Q: What does HISS give for monoclinic Hg4Zn4TeSSe6 (Pm)?
A: The calculated bandgap energy is 0.71 eV.

Q: What does PET-OMat-S (machine-learned potential) give for orthorhombic LaGaSbBi (C222_1)?
A: The E_form is -0.63 eV atom⁻¹.

Q: What does HSE06 give for an As-for-Te substitution (As_{Te}) in trigonal RbCsTeSe (P3m1) (substituted fraction x = 1/9) (remark: doubtful: the k-points may have missed a band edge, or a crossing of bands)?
A: The calculated maximum bandgap in the neighbourhood of the Fermi energy is 1.075 eV and the calculated electronic gap between occupied and empty levels is 1.075 eV.

Q: What does HSE06 give for a neutral Ru antisite on the Sn site (Ru_{Sn}) in tetragonal SnRu2Zr (P4/mmm) (periodic cell with 32 atoms)?
A: The calculated electronic gap between occupied and empty levels is 0.000 eV.